Simulation summary

Calculations on trigonal Bi4InAu3 (space group P-3m1) (same cell size and shape as Au3InSn4) with GGA-PBEsol yield a calculated band gap Eg of 0.00 eV.
With GGA-PBEsol, we obtain for rhombohedral SnSi6C7 (space group R3m) ([0001] axis strained by +2.4%, remaining dimensions unchanged) an average nearest-neighbor distance of 1.924 angstrom, a shortest bond length from Si to its first coordination sphere of 1.870 angstrom and a first-shell Si bond distance (max.) of 1.930 angstrom.
Calculations on MnP-type CrAs with GGA-PBE yield a magnetic moment per atom of 1.22 μB per atom. In experiments on CrAs (zincblende, F-43m), the saturation moment per atom is 1.5 μB (film, 300 K, epitaxial on GaAs(001), field in plane, SQUID magnetometry).
With GGA-PBEsol, we obtain for cubic TiSiO4 (space group F-43m) a modulus of rigidity (Hill average) of 25.67 GPa, a Hill-averaged Young's modulus of 71.73 GPa, a single-crystal elastic constant C11 of 138.5 GPa, a single-crystal elastic constant C12 of 104.6 GPa and a single-crystal elastic constant C44 of 33.90 GPa.